Simulation summary

Q: What does GGA-PBE give for monoclinic ordered Ba₀.₅Sr₀.₅Pd₂Sb₂ (space group C2/m)?
A: The ⟨dNN⟩ (Sb site, 5-fold coordination) is 2.774 angstrom.